| Crystal | Symmetry | Method | Band center of the strongest IR absorption [cm^-1] | IR intensity of the most intense mode [km/mol] | Total infrared absorption intensity [km/mol] | max. polar LO freq. [cm^-1] |
|---|---|---|---|---|---|---|
| Ta2FePdSn2 | I-42d | r²SCAN | 278 | 1368 | 3997 | 314 |
| cadmium diarsenide (CdAs2) | I4_122 | r2SCAN+rVV10 and r2SCAN | 192 | 124 | 335 | 246 |
| monoclinic arsenic triselenide | - | r2SCAN+rVV10 and r2SCAN | 196 | 215 | 586 | 281 |
| WMoSe4 | P-6m2 | r2SCAN+rVV10 and r2SCAN | 287 | 84.3 | 124 | 355 |